Calculated properties

With r2SCAN meta-GGA, we obtain for tetragonal MgZr2Al2 (P4/mbm) a volume of 20 Å³ per atom. With r2SCAN+rVV10, we obtain for triclinic C22H16CoN14S2 (P-1) an elastic constant (C11) of 17.6 GPa, an elastic constant (C12) of 12.2 GPa, an elastic constant (C13) of 13.2 GPa, an elastic constant (C22) of 34.3 GPa, an elastic constant (C23) of 25.0 GPa and an elastic constant (C33) of 59.9 GPa. With r2SCAN meta-GGA, we obtain for orthorhombic LaRhSb (Pnma) an electrons per atom (filled shells, Sb 5s) of 1.5, a band centre from the Fermi level (filled shells, Sb 5s) of -9.69 eV, an electrons per atom (filled shells, Sb 5p) of 3.4 and a band centre from the Fermi level (filled shells, Sb 5p) of -3.13 eV. With r2SCAN meta-GGA, we obtain for rhombohedral Sc3NiZn8 (R3m) a bulk modulus of 94 GPa. With r2SCAN meta-GGA, we obtain for monoclinic CrTa6C3S6 (C2/m) an electrons per atom (filled shells, Cr 3d) of 4.8, a band centre from the Fermi level (filled shells, Cr 3d) of -2.97 eV, an electrons per atom (filled shells, Ta 5d) of 3.8, an electrons per atom (filled shells, C 2p) of 3.4, a band centre from the Fermi level (filled shells, C 2p) of -5.25 eV and an electrons per atom (filled shells, S 3p) of 4.5. With r2SCAN+U shifted to the HSE06 gap, we obtain for huntite-type CeFe3(BO3)4 a refractive index at long wavelengths of 1.91, an electronic permittivity of 3.67, a refractive index at 589 nm of 1.99, a birefringence at long wavelengths of 0.069, a birefringence at 589 nm of 0.045 and an onset of direct absorption at 1 per μm of 2.33 eV. Calculations on monoclinic CeAsO3 (P21/c) with HSE06 hybrid DFT yield a sizes of the largest moments within atomic spheres (Ce) of 0.95 μB. Calculations on tetragonal Sc4In (I4/m) with r2SCAN meta-GGA yield a mean Bader charge (Sc) of 0.65 e and a mean Bader charge (In) of -2.27 e.